| formula | system | method | remark | intensity-weighted band centre (harmonic) [cm-1] |
|---|---|---|---|---|
| low-cristobalite SiO2(101) (single-silanol coverage: 4.9 nm⁻²) | band of the O-H stretch of weakly hydrogen-bonded OH bonded to Si (the higher in wavenumber of 2 such; 2 modes per cell) at the reacting site before the step O-H* + RuCp2 → O-Ru(C5H5)* + CpH, supercell cross-section 1.6 nm² | PBEsol | such values missed their lab check in r2SCAN+rVV10 | 3588 |